Simulation summary

formula	case	theory	remark	result
splitting of the Si–N linkage of Si(NHSiH3)(OSiH3)(OH)-NHSiH3 (a molecular model of silicon oxynitride) by the F⁻ anion in aqueous media	3 additional explicit H₂O, etchant at 1 mol L⁻¹, associative reaction path	ωB97M-V/SMD//B3LYP-D4	this method missed its lab check	E_elec(RC) rel. to isolated reactants -53.6 kJ/mol; ΔE_elec of TS1 (Si-F formation) vs. separated reactants -32.1 kJ/mol; electronic energy of INT1 (adduct) relative to the isolated reactants -67.1 kJ/mol; electronic energy ΔE of the second TS (transfer of H) measured from the separated reactants -12.2 kJ/mol; electronic energy of the adduct intermediate IM2 with respect to the separated reactants -20.7 kJ/mol; electronic energy at the third saddle point (breaking Si···N bond, transfer of H) with the separated reactants taken as zero -12.0 kJ/mol
aqueous cleavage of the Si-H bond of Si(AsH2)(SiH3)(OH)-H (a cluster model of silicon with arsenic) by F⁻	3 additional explicit H₂O, etchant at 1 mol L⁻¹, associative reaction path	ωB97M-V/SMD//B3LYP-D4	this method missed its lab check	E_elec(RC) rel. to isolated reactants -47.2 kJ/mol; ΔE_elec of TS1 (Si-F formation) vs. separated reactants -33.1 kJ/mol; electronic energy of INT1 (adduct) relative to the isolated reactants -51.6 kJ/mol; electronic energy change from the isolated reactants to transition state 2 (Si-H bond dissociation) 23.6 kJ/mol; electronic energy of the bond-cleaved second intermediate (new substituent at the center) measured from the reactants at infinite separation 22.7 kJ/mol; ΔE(TS3, H transfer) relative to isolated reactants 28.5 kJ/mol
the aqueous cleavage of the Si-O bond of SiH3-OSiH3 (a cluster model of hydrogen silsesquioxane) by water (helped by H3PO4)	3 further explicit waters, etchant at 1 mol/L, direct path with no adduct	ωB97M-V/SMD//B3LYP-D4	this method missed its lab check	E_elec(RC) rel. to isolated reactants -26.2 kJ/mol; electronic energy of the transition state relative to the separated reactants (Si-O forms, Si-O breaks and 3 H transfers) 26.0 kJ/mol; product complex (PC) electronic energy relative to infinitely separated reactants -16.5 kJ/mol
the aqueous cleavage of the Si-C bond of Si(OH)3-CH2SiH3 (a cluster model of SiC or SiCO) by acid hydrolysis with H3O⁺	6 further explicit waters, etchant at 1 mol/L, direct path with no adduct	ωB97M-V/SMD//B3LYP-D4	this method missed its lab check; probably too high, as the hydronium must stay beside the bond	E_elec(RC) rel. to isolated reactants -49.5 kJ/mol; electronic energy of the first transition state relative to the separated reactants (H transfer) 104.8 kJ/mol; electronic energy of the intermediate relative to the separated reactants (with the bond whole) 79.8 kJ/mol; electronic energy of the second transition state relative to the separated reactants (Si-O forms and Si-C breaks) 83.3 kJ/mol; product complex (PC) electronic energy relative to infinitely separated reactants -116.9 kJ/mol
aqueous cleavage of the Si-O bond of C6H18O3Si3 (SMILES C[Si]1(C)O[Si](C)(C)[O:2][Si:1](C)(C)O1, between its mapped atoms) by OH⁻	3 additional explicit H₂O, etchant at 1 mol L⁻¹, associative reaction path	ωB97M-V/SMD//B3LYP-D4	this method missed its lab check	E_elec(RC) rel. to isolated reactants -37.4 kJ/mol; ΔE_elec of TS1 (Si-O formation) vs. separated reactants -3.7 kJ/mol; electronic energy change on forming the intermediate adduct from the isolated reactants -21.6 kJ/mol; electronic energy change from the isolated reactants to transition state 2 (Si-O bond dissociation) -9.9 kJ/mol; product complex (PC) electronic energy relative to infinitely separated reactants -68.7 kJ/mol
scission of the Si-N bond of Si(NH2)2(OH)-NHSiH3 (a Si3N4 model cluster) by NH2O⁻ in aqueous solution	3 additional explicit H₂O, etchant at 1 mol L⁻¹, associative reaction path	ωB97M-V/SMD//B3LYP-D4	this method missed its lab check	E_elec(RC) rel. to isolated reactants -74.7 kJ/mol; ΔE_elec of TS1 (Si-O formation) vs. separated reactants -33.0 kJ/mol; electronic energy of INT1 (adduct) relative to the isolated reactants -69.1 kJ/mol; electronic energy ΔE of the second TS (transfer of H) measured from the separated reactants -16.5 kJ/mol; electronic energy of the adduct intermediate IM2 with respect to the separated reactants -27.3 kJ/mol; ΔE(TS3, Si–N cleavage) relative to isolated reactants -25.2 kJ/mol
SiH3-Br + H3O⁺(aq) (acid hydrolysis, Si–Br cleavage)	3 additional explicit H₂O, etchant at 1 mol L⁻¹, associative reaction path	ωB97M-V/SMD//B3LYP-D4	this method missed its lab check; probably too high, as the hydronium must stay beside the bond	E_elec(RC) rel. to isolated reactants -19.0 kJ/mol; electronic energy change on forming the intermediate adduct from the isolated reactants -19.6 kJ/mol; ΔE(TS2, Si–Br cleavage + H transfer) vs. separated reactants -4.6 kJ/mol; product complex (PC) electronic energy relative to infinitely separated reactants -22.6 kJ/mol
Si–N bond scission by aqueous HF/CH3COOH in the SiN_x model cluster SiF3-NHSiH3	3 additional explicit water molecules, 1 M preassociated etchant, associative pathway	ωB97M-V/SMD//B3LYP-D4	this method missed its lab check	E_elec(RC) rel. to isolated reactants -34.2 kJ/mol; ΔEel(separated reactants → TS1, Si–F formation + H transfer) -30.1 kJ/mol; electronic energy of INT1 (adduct) relative to the isolated reactants -71.9 kJ/mol; second-step (2 H transfers) transition-state electronic energy relative to the reactants at infinite separation -51.9 kJ/mol; electronic energy of the adduct intermediate IM2 with respect to the separated reactants -91.0 kJ/mol; electronic energy of the third transition state (formation of the Si–O bond) with respect to the isolated reactants -82.1 kJ/mol
the aqueous cleavage of the Sn-O bond of Sn(CH3)(OH)2-OSn(OH)2CH3 (a cluster model of a tin-oxo resist) by HF2⁻	3 further explicit waters, etchant at 1 mol/L, a path on which the metal first binds the new group	ωB97M-V/SMD//B3LYP-D4	this method missed its lab check; includes the metal's uptake of water; the metal may hold too few waters; forms with a further bridge, which can be much lower, were left out	E_elec(RC) rel. to isolated reactants -61.0 kJ/mol; ΔEel(separated reactants → TS1, Sn–F formation + H transfer) -51.5 kJ/mol; first-intermediate electronic energy (after the metal binds a new group other than water, before bond cleavage) referenced to the reactants at infinite separation -100.2 kJ/mol; ΔEel(TS2, Sn–F formation) vs. separated reactants -82.5 kJ/mol; electronic energy of IM2 (uncleaved, with a new non-water group attached to the metal) relative to the sum of the isolated reactant energies -133.0 kJ/mol; relative electronic energy of TS3 (transfer of 2 H, separated reactants = 0) -84.3 kJ/mol
the aqueous cleavage of the Mo-O bond of MoO2(OH)-OMoO2OH (a cluster model of MoO3) by acetic acid	3 further explicit waters, etchant at 1 mol/L, a path on which the metal first binds the new group	ωB97M-V/SMD//B3LYP-D4	this method missed its lab check; includes the metal's uptake of water; the metal may hold too few waters; forms with a further bridge, which can be much lower, were left out	E_elec(RC) rel. to isolated reactants -56.1 kJ/mol; ΔEel(separated reactants → TS1, Mo–O formation + H transfer) -48.7 kJ/mol; first-intermediate electronic energy (after the metal binds a new group other than water, before bond cleavage) referenced to the reactants at infinite separation -90.4 kJ/mol; ΔEel(TS2, Mo–O formation) vs. separated reactants -44.3 kJ/mol; electronic energy of IM2 (uncleaved, with a new non-water group attached to the metal) relative to the sum of the isolated reactant energies -64.9 kJ/mol; ΔE(TS3, H transfer) relative to isolated reactants -45.8 kJ/mol
Ga-O bond breaking by acid hydrolysis (H3O⁺, aqueous) in the Ga(OH)2(H2O)-OGa(OH)2(H2O) cluster model of Ga2O3	hydrolysis reaction, 3 additional explicit waters, etchant concentration 1 mol/L	ωB97M-V/SMD//B3LYP-D4	this method missed its lab check; includes the metal's uptake of water; the metal may hold too few waters; forms with a further bridge, which can be much lower, were left out	E_elec(RC) rel. to isolated reactants -112.8 kJ/mol; TS electronic energy relative to free reactants (Ga-O bond breaking) -68.5 kJ/mol; product complex (PC) electronic energy relative to infinitely separated reactants -86.3 kJ/mol
the aqueous cleavage of the Si-O bond of Si(OCH2CH3)3-OCH2CH3 by acid hydrolysis with H3O⁺	3 further explicit waters, etchant at 1 mol/L, associative path	ωB97M-V/SMD//B3LYP-D4	this method missed its lab check; probably too high, as the hydronium must stay beside the bond	E_elec(RC) rel. to isolated reactants -58.3 kJ/mol; ΔEel(separated reactants → TS1, Si–O formation + H transfer) 5.0 kJ/mol; electronic energy change on forming the intermediate adduct from the isolated reactants -13.4 kJ/mol; ΔE(TS2, Si–O cleavage + H transfer) vs. separated reactants 2.0 kJ/mol; product complex (PC) electronic energy relative to infinitely separated reactants -54.1 kJ/mol